Simulation summary

Calculations on a (10-11) slab of Rh3Sn4 (R-3m, No. 166) (d_slab = 3.5 Å) with PBEsol yield a surface energy of 1.04 J/m².

Calculations on a Pt atom occupying a Rh lattice site (Pt_Rh) (next to 1 P) in Rh2Ni2AsP (P4mm, No. 99) (site fraction 1/8) with rVV10 yield an average DOS within approximately ±0.4 eV of the Fermi level of 0.343 states/eV per atom.